First-principles data

[r²SCAN+rVV10] (101) surface of α-cristobalite SiO2 with 4.9 Q³ silanols/nm², band of the O-H stretch of weakly hydrogen-bonded OH bonded to Si (the lower in wavenumber of 2 such; one mode per cell) at the reacting site after the step Mg-O-H* + HfCl4 → Mg-O-HfCl3* + HCl (earlier: MgCp2 binds at O-H and loses Cp as CpH, then H2O replaces the grafted group's Cp with OH, releasing CpH), 1.6 nm² cell (remark: such values missed their lab check in r2SCAN+rVV10; the product may have lower forms): harmonic vibrational wavenumber ν̃ = 3683 cm-1, harmonic wavenumber with deuterium substituted for hydrogen = 2682 cm-1